| crystal | system | functional | remark | result |
|---|---|---|---|---|
| low-density a-InGaZnO4 (ρ = 4.75 g/cm³) | O atom (neighbours Ga at 1.79 Å (which has 4 O), Ga at 1.85 Å (4 O), In at 2.08 Å (6 O)), pristine, quenched model 7, 1 eV broadening, energies calibrated against the measured ZnO peak | LAK with a full core hole on r2SCAN geometries | not checked against measurements; a learned potential made the glass | X-ray absorption cross-section σ at O K-edge peak 1 of 4 1.00 Mb; O K-edge XAS peak cross-section (peak 2 of 4) 0.86 Mb; peak absorption cross section σ_peak at the oxygen K edge (3rd peak out of 4) 0.90 Mb; photoabsorption cross-section σ at O K-edge peak 4 of 4 0.48 Mb |
| amorphous In-Ga-Zn oxide (In:Ga:Zn = 1:1:2) | O atom (neighbours Zn at 1.90 Å (which has 4 O), Zn at 2.02 Å (4 O), In at 2.11 Å (6 O), In at 2.20 Å (6 O)), defect-free, quenched sample 7, 1 eV broadening, energy scale calibrated to ZnO's measured peak | r2SCAN with a full core hole | not checked against measurements; a learned potential made the glass | X-ray absorption cross-section σ at O K-edge peak 1 of 2 0.95 Mb; O K-edge XAS peak cross-section (peak 2 of 2) 1.03 Mb |
| In-Ga-Zn oxide (amorphous, 1:3:6 metal atomic ratio) | O atom (neighbours Ga at 1.84 Å (which has 4 O), Zn at 1.96 Å (4 O), In at 2.16 Å (5 O)), pristine, quenched model 7, 1 eV broadening, energies calibrated against the measured ZnO peak | r2SCAN with a full core hole | not checked against measurements; a learned potential made the glass | X-ray absorption cross-section σ at O K-edge peak 1 of 2 1.11 Mb; O K-edge XAS peak cross-section (peak 2 of 2) 0.97 Mb |
| In-Ga-Zn oxide (amorphous, 3:1:2 metal atomic ratio) | O atom (neighbours Ga at 1.92 Å (which has 5 O), Zn at 2.07 Å (4 O), In at 2.12 Å (4 O), Zn at 2.25 Å (5 O); 3.31 Å from the defect) at an O vacancy (charge 0; the missing O was bonded to 3 In; nearest metals In at 1.9 Å, In at 1.9 Å, In at 2.3 Å, Zn at 3.5 Å and Zn at 3.5 Å), 1 eV broadening applied, energy calibrant: measured ZnO peak | LAK with a full core hole on r2SCAN geometries | not checked against measurements; a learned potential made the glass | X-ray absorption cross-section σ at O K-edge peak 1 of 4 0.35 Mb; O K-edge XAS peak cross-section (peak 2 of 4) 1.31 Mb; peak absorption cross section σ_peak at the oxygen K edge (3rd peak out of 4) 0.64 Mb; photoabsorption cross-section σ at O K-edge peak 4 of 4 0.33 Mb |
| amorphous In-Zn-O with In:Zn = 2:1 | O atom (neighbours Zn at 2.02 Å (which has 4 O), In at 2.10 Å (5 O), In at 2.14 Å (4 O), In at 2.19 Å (6 O)), pristine, quenched model 6, 1 eV broadening, energies calibrated against the measured ZnO peak | LAK with a full core hole on r2SCAN geometries | not checked against measurements; a learned potential made the glass | X-ray absorption cross-section σ at O K-edge peak 1 of 2 1.00 Mb; O K-edge XAS peak cross-section (peak 2 of 2) 0.89 Mb |
| amorphous In-Ga-O with In:Ga = 3:1 | O atom (neighbours In at 2.10 Å (which has 5 O), In at 2.15 Å (6 O), In at 2.17 Å (6 O)), pristine, quenched model 7, 1 eV broadening, energies calibrated against the measured ZnO peak | r2SCAN with a full core hole | not checked against measurements; a learned potential made the glass | X-ray absorption cross-section σ at O K-edge peak 1 of 4 1.12 Mb; O K-edge XAS peak cross-section (peak 2 of 4) 0.66 Mb; peak absorption cross section σ_peak at the oxygen K edge (3rd peak out of 4) 0.65 Mb; photoabsorption cross-section σ at O K-edge peak 4 of 4 0.36 Mb |
| amorphous In-Ga-O with In:Ga = 1:2 | O atom (of a hydroxyl; neighbours Ga at 1.92 Å (which has 5 O), In at 2.10 Å (5 O); H at 0.971 Å; 0.97 Å from the defect) at interstitial H (charge +1; as a hydroxyl; nearest metals Ga at 2.4 Å, In at 2.6 Å, Ga at 3.1 Å, Ga at 3.2 Å and In at 3.2 Å), 1 eV broadening applied, energy calibrant: measured ZnO peak | r2SCAN with a full core hole | not checked against measurements; a learned potential made the glass; includes a lasting rearrangement of the glass | O K-edge XANES peak cross-section (only peak) 1.84 Mb |
| amorphous Ga-Zn-O with Ga:Zn = 2:1 | O atom (of a hydroxyl; neighbours Ga at 1.88 Å (which has 4 O), Ga at 1.93 Å (5 O); H at 0.973 Å; 0.97 Å from the defect) at interstitial H (charge +1; as a hydroxyl; nearest metals Ga at 2.5 Å, Ga at 2.6 Å, Ga at 2.7 Å, Zn at 2.9 Å and Ga at 2.9 Å), 1 eV broadening applied, energy calibrant: measured ZnO peak | r2SCAN with a full core hole | not checked against measurements; a learned potential made the glass; includes a lasting rearrangement of the glass | X-ray absorption cross-section σ at O K-edge peak 1 of 2 1.43 Mb; O K-edge XAS peak cross-section (peak 2 of 2) 0.45 Mb |
| amorphous In-Zn-O with In:Zn = 5:1 | O atom (neighbours Zn at 2.05 Å (which has 5 O), In at 2.14 Å (5 O), In at 2.17 Å (6 O), In at 2.17 Å (5 O); 3.39 Å from the defect) at an O vacancy (charge +2; the missing O was bonded to 3 In and 1 Zn; nearest metals Zn at 1.3 Å, In at 2.3 Å, In at 2.4 Å, In at 2.9 Å and Zn at 3.2 Å), 1 eV broadening applied, energy calibrant: measured ZnO peak | r2SCAN with a full core hole | not checked against measurements; a learned potential made the glass; includes a lasting rearrangement of the glass | X-ray absorption cross-section σ at O K-edge peak 1 of 3 0.79 Mb; O K-edge XAS peak cross-section (peak 2 of 3) 0.97 Mb; peak absorption cross section σ_peak at the oxygen K edge (3rd peak out of 3) 0.61 Mb |
| Ga2O3 with an amorphous structure | O atom (neighbours Ga at 1.81 Å (which has 4 O), Ga at 1.82 Å (4 O), Ga at 1.92 Å (3 O); 3.01 Å from the defect) at an O vacancy (charge 0; the missing O was bonded to 3 Ga; nearest metals Ga at 1.6 Å, Ga at 1.6 Å, Ga at 2.7 Å, Ga at 3.1 Å and Ga at 3.6 Å), 1 eV broadening applied, energy calibrant: measured ZnO peak | r2SCAN with a full core hole | not checked against measurements; a learned potential made the glass | X-ray absorption cross-section σ at O K-edge peak 1 of 2 1.39 Mb; O K-edge XAS peak cross-section (peak 2 of 2) 0.36 Mb |
| In-Ga-Zn oxide (amorphous, 3:2:1 metal atomic ratio) | O atom (of a hydroxyl; neighbours In at 2.20 Å (which has 6 O), In at 2.21 Å (5 O); H at 1.002 Å; 1.0 Å from the defect) at interstitial H (charge +1; as a hydroxyl; nearest metals In at 2.4 Å, In at 2.6 Å, Ga at 3.0 Å, In at 3.1 Å and In at 3.3 Å), 1 eV broadening applied, energy calibrant: measured ZnO peak | LAK with a full core hole on r2SCAN geometries | not checked against measurements; a learned potential made the glass | X-ray absorption cross-section σ at O K-edge peak 1 of 3 0.89 Mb; O K-edge XAS peak cross-section (peak 2 of 3) 0.84 Mb; peak absorption cross section σ_peak at the oxygen K edge (3rd peak out of 3) 1.23 Mb |
| amorphous In-Ga-Zn oxide (In:Ga:Zn = 5:1:3) | O atom (of a hydroxyl; neighbours In at 2.11 Å (which has 6 O), Zn at 2.13 Å (5 O); H at 1.008 Å; 1.01 Å from the defect) at interstitial H (charge +1; as a hydroxyl; nearest metals In at 2.5 Å, In at 2.6 Å, Zn at 2.6 Å, In at 2.7 Å and Zn at 2.7 Å), 1 eV broadening, energy scale calibrated to ZnO's measured peak | LAK with a full core hole on r2SCAN geometries | not checked against measurements; a learned potential made the glass | X-ray absorption cross-section σ at O K-edge peak 1 of 4 0.81 Mb; O K-edge XAS peak cross-section (peak 2 of 4) 0.85 Mb; peak absorption cross section σ_peak at the oxygen K edge (3rd peak out of 4) 0.98 Mb; photoabsorption cross-section σ at O K-edge peak 4 of 4 0.97 Mb |
| amorphous Ga-Zn oxide (Ga:Zn = 5:1) | O atom (neighbours Ga at 1.82 Å (which has 4 O), Ga at 1.91 Å (4 O), Ga at 2.06 Å (6 O); 2.67 Å from the defect) at an O vacancy (charge 0; the missing O was bonded to 3 Ga; nearest metals Ga at 1.6 Å, Ga at 1.6 Å, Ga at 2.3 Å, Ga at 3.3 Å and Ga at 3.7 Å), 1 eV broadening, energy scale calibrated to ZnO's measured peak | LAK with a full core hole on r2SCAN geometries | not checked against measurements; a learned potential made the glass | X-ray absorption cross-section σ at O K-edge peak 1 of 2 1.41 Mb; O K-edge XAS peak cross-section (peak 2 of 2) 0.56 Mb |
| amorphous In-Ga-O with In:Ga = 2:1 | O atom (neighbours Ga at 1.90 Å (which has 5 O), Ga at 1.99 Å (4 O), In at 2.13 Å (6 O), In at 2.43 Å (6 O); 2.79 Å from the defect) at an O vacancy (charge +2; the missing O was bonded to 1 In and 2 Ga; nearest metals Ga at 2.3 Å, Ga at 2.4 Å, In at 2.4 Å, Ga at 3.1 Å and Ga at 3.1 Å), 1 eV broadening applied, energy calibrant: measured ZnO peak | LAK with a full core hole on r2SCAN geometries | not checked against measurements; a learned potential made the glass; the structure isn't a minimum in HSE06; includes a lasting rearrangement of the glass | X-ray absorption cross-section σ at O K-edge peak 1 of 4 0.71 Mb; O K-edge XAS peak cross-section (peak 2 of 4) 0.81 Mb; peak absorption cross section σ_peak at the oxygen K edge (3rd peak out of 4) 0.83 Mb; photoabsorption cross-section σ at O K-edge peak 4 of 4 0.41 Mb |
| amorphous In-Ga-Zn oxide (In:Ga:Zn = 2:1:1) | O atom (neighbours Zn at 1.99 Å (which has 4 O), Zn at 2.02 Å (5 O), Zn at 2.06 Å (4 O), In at 2.22 Å (6 O)), defect-free, quenched sample 6, 1 eV broadening, energy scale calibrated to ZnO's measured peak | r2SCAN with half a core hole | not checked against measurements; a learned potential made the glass | X-ray absorption cross-section σ at O K-edge peak 1 of 3 1.65 Mb; O K-edge XAS peak cross-section (peak 2 of 3) 0.98 Mb; peak absorption cross section σ_peak at the oxygen K edge (3rd peak out of 3) 0.51 Mb |
| In-Ga-Zn oxide (amorphous, 1:1:4 metal atomic ratio) | O atom (neighbours Ga at 1.96 Å (which has 4 O), Zn at 1.97 Å (4 O), Zn at 2.14 Å (4 O), Zn at 2.14 Å (4 O); 1.78 Å from the defect) at an O vacancy (charge +2; the missing O was bonded to 1 Ga and 3 Zn; nearest metals Ga at 1.8 Å, Zn at 2.0 Å, Zn at 2.3 Å, Zn at 2.5 Å and Ga at 2.9 Å), 1 eV broadening applied, energy calibrant: measured ZnO peak | LAK with a full core hole on r2SCAN geometries | not checked against measurements; a learned potential made the glass | O K-edge XANES peak cross-section (only peak) 1.18 Mb |
| In2O3 with an amorphous structure | O atom (of a hydroxyl; neighbours In at 2.22 Å (which has 5 O), In at 2.30 Å (6 O), In at 2.38 Å (6 O); H at 0.980 Å; 0.98 Å from the defect) at interstitial H (charge +1; as a hydroxyl; nearest metals In at 2.4 Å, In at 2.6 Å, In at 2.7 Å, In at 2.9 Å and In at 3.0 Å), 1 eV broadening applied, energy calibrant: measured ZnO peak | LAK with a full core hole on r2SCAN geometries | not checked against measurements; a learned potential made the glass | X-ray absorption cross-section σ at O K-edge peak 1 of 2 1.07 Mb; O K-edge XAS peak cross-section (peak 2 of 2) 0.37 Mb |
| amorphous In-Ga oxide (In:Ga = 1:1) | O atom (neighbours Ga at 1.84 Å (which has 4 O), Ga at 1.86 Å (4 O), In at 2.16 Å (5 O); 3.61 Å from the defect) at an O vacancy (charge +2; the missing O was bonded to 1 In and 2 Ga; nearest metals Ga at 1.8 Å, In at 1.9 Å, Ga at 2.9 Å, Ga at 3.2 Å and In at 3.7 Å), 1 eV broadening, energy scale calibrated to ZnO's measured peak | r2SCAN with a full core hole | not checked against measurements; a learned potential made the glass | X-ray absorption cross-section σ at O K-edge peak 1 of 3 1.23 Mb; O K-edge XAS peak cross-section (peak 2 of 3) 0.72 Mb; peak absorption cross section σ_peak at the oxygen K edge (3rd peak out of 3) 0.67 Mb |
| amorphous In-Zn-O with In:Zn = 1:3 | O atom (neighbours Zn at 1.94 Å (which has 4 O), Zn at 1.95 Å (5 O), Zn at 1.96 Å (4 O), Zn at 2.04 Å (4 O)), pristine, quenched model 7, 1 eV broadening, energies calibrated against the measured ZnO peak | r2SCAN with a full core hole | not checked against measurements; a learned potential made the glass | X-ray absorption cross-section σ at O K-edge peak 1 of 4 0.91 Mb; O K-edge XAS peak cross-section (peak 2 of 4) 0.93 Mb; peak absorption cross section σ_peak at the oxygen K edge (3rd peak out of 4) 0.61 Mb; photoabsorption cross-section σ at O K-edge peak 4 of 4 0.42 Mb |
| amorphous In-Ga oxide (In:Ga = 1:5) | O atom (neighbours Ga at 1.93 Å (which has 4 O), Ga at 2.17 Å (6 O), In at 2.21 Å (6 O), In at 2.22 Å (5 O)), defect-free, quenched sample 2, 1 eV broadening, energy scale calibrated to ZnO's measured peak | LAK with a full core hole on r2SCAN geometries | not checked against measurements; a learned potential made the glass | X-ray absorption cross-section σ at O K-edge peak 1 of 3 1.12 Mb; O K-edge XAS peak cross-section (peak 2 of 3) 0.79 Mb; peak absorption cross section σ_peak at the oxygen K edge (3rd peak out of 3) 0.35 Mb |
| amorphous In-Zn-O with In:Zn = 1:2 | O atom (neighbours Zn at 1.91 Å (which has 4 O), Zn at 1.96 Å (4 O), Zn at 2.00 Å (4 O), In at 2.18 Å (5 O)), pristine, quenched model 1, 1 eV broadening, energies calibrated against the measured ZnO peak | LAK with a full core hole on r2SCAN geometries | not checked against measurements; a learned potential made the glass | X-ray absorption cross-section σ at O K-edge peak 1 of 2 0.92 Mb; O K-edge XAS peak cross-section (peak 2 of 2) 0.95 Mb |
| In-Ga-Zn oxide (amorphous, 3:1:1 metal atomic ratio) | O atom (neighbours Zn at 1.94 Å (which has 4 O), Zn at 1.96 Å (4 O), In at 2.09 Å (6 O), In at 2.29 Å (5 O)), pristine, quenched model 6, 1 eV broadening, energies calibrated against the measured ZnO peak | LAK with a full core hole on r2SCAN geometries | not checked against measurements; a learned potential made the glass | X-ray absorption cross-section σ at O K-edge peak 1 of 4 1.05 Mb; O K-edge XAS peak cross-section (peak 2 of 4) 0.71 Mb; peak absorption cross section σ_peak at the oxygen K edge (3rd peak out of 4) 0.44 Mb; photoabsorption cross-section σ at O K-edge peak 4 of 4 0.44 Mb |
| In-Ga-Zn oxide (amorphous, 1:4:1 metal atomic ratio) | O atom (neighbours Ga at 1.85 Å (which has 5 O), Ga at 1.87 Å (4 O), In at 2.27 Å (6 O)), pristine, quenched model 3, 1 eV broadening, energies calibrated against the measured ZnO peak | r2SCAN with a full core hole | not checked against measurements; a learned potential made the glass | X-ray absorption cross-section σ at O K-edge peak 1 of 2 0.99 Mb; O K-edge XAS peak cross-section (peak 2 of 2) 0.68 Mb |
| amorphous Ga-Zn oxide (Ga:Zn = 1:5) | O atom (neighbours Ga at 1.89 Å (which has 4 O), Zn at 1.91 Å (4 O), Zn at 1.98 Å (4 O), Zn at 2.08 Å (4 O)), defect-free, quenched sample 2, 1 eV broadening, energy scale calibrated to ZnO's measured peak | r2SCAN with a full core hole | not checked against measurements; a learned potential made the glass | X-ray absorption cross-section σ at O K-edge peak 1 of 3 1.12 Mb; O K-edge XAS peak cross-section (peak 2 of 3) 1.17 Mb; peak absorption cross section σ_peak at the oxygen K edge (3rd peak out of 3) 0.47 Mb |
| In-Ga-Zn oxide (amorphous, 2:1:3 metal atomic ratio) | O atom (neighbours In at 2.03 Å (which has 6 O), In at 2.19 Å (6 O), In at 2.20 Å (6 O), In at 2.35 Å (5 O)), pristine, quenched model 2, 1 eV broadening, energies calibrated against the measured ZnO peak | r2SCAN with half a core hole | not checked against measurements; a learned potential made the glass | X-ray absorption cross-section σ at O K-edge peak 1 of 3 1.15 Mb; O K-edge XAS peak cross-section (peak 2 of 3) 1.00 Mb; peak absorption cross section σ_peak at the oxygen K edge (3rd peak out of 3) 0.77 Mb |
| In-Ga-Zn oxide (amorphous, 10:1:1 metal atomic ratio) | O atom (neighbours Ga at 1.94 Å (which has 5 O), In at 2.06 Å (5 O), In at 2.11 Å (6 O)), defect-free melt-quenched model 4, after rearrangement to a lower-energy configuration, 1 eV broadening, energies calibrated against the measured peak of ZnO | r2SCAN with half a core hole | not checked against measurements; a learned potential made the glass | X-ray absorption cross-section σ at O K-edge peak 1 of 2 1.06 Mb; O K-edge XAS peak cross-section (peak 2 of 2) 0.98 Mb |